Crystal & Symmetry & System & Theory & Result \\
\hline
Pd1 Pt2 & P-3m1 & on the lattice of PdNi2 & DFT (PBEsol) & nearest-neighbor distance averaged over all atoms 2.527 angstrom; average distance from the Pt site to its 12 nearest neighbors 2.574 angstrom \\
NbO2 & - & sheet & DFT (PBE) & nearest-neighbor distance averaged over all atoms 2.079 angstrom; thickness d from the bottommost to the topmost atom 2.185 angstrom; cell length a 3.065 angstrom; average distance from the O site to its 3 nearest neighbors 2.079 angstrom \\
Gd1 Pd3 & Pm-3m & +1.6% biaxial strain in the (110) plane, other dimensions held & DFT (PBEsol) & nearest-neighbor distance averaged over all atoms 2.881 angstrom; minimum first-shell distance around Pd 2.881 angstrom; distance from Pd to its farthest first-shell neighbor 2.927 angstrom \\
AlCNi3 & Pm-3m & +4.5% uniaxial strain along [110], other dimensions held & DFT (PBEsol) & nearest-neighbor distance averaged over all atoms 2.038 angstrom; minimum first-shell distance around C 1.867 angstrom; distance from C to its farthest first-shell neighbor 1.909 angstrom \\